Computed values

We ran hybrid DFT (HSE06) on Ra3VO5 (space group No. 140) and found that its calculated least direct gap is 2.64 eV and its calculated band gap with spin-orbit coupling is 2.58 eV.
We ran hybrid DFT (HSE06) on Fr4TeSe (space group No. 123) and found that its calculated least direct gap is 2.09 eV, its calculated band gap with spin-orbit coupling is 2.01 eV and its calculated least direct gap with spin-orbit coupling is 2.01 eV.